DFT results

Task: estimate the r2SCAN shifted to the HSE06 gap result for Ba3InCl3F6 [P63/m].
Answer: refractive index at 589 nm (across c) 1.66 and refractive index at 589 nm (along c) 1.69

Task: estimate the r2SCAN shifted to the HSE06 gap result for FrRb2SiF7 [P4/mbm].
Answer: refractive index at 589 nm (across c) 1.47 and refractive index at 589 nm (along c) 1.48